Calculated properties

Calculations on Pt_Si in elemental silicon-I (charge -1, spin 1/2, about C1 symmetry, nucleus: Pt with 4 Si at 2.31 to 2.34 Å, part of the defect and with the most spin) with HSE06 (remark: transition-metal guests' couplings missed their lab check; not the lowest state that a search found; the ground state is unsure; much of the isotropic part may be the PAW potential's error; the orbital term is left out, and may be large) yield a ¹⁹⁵Pt isotropic hyperfine constant of -308 MHz.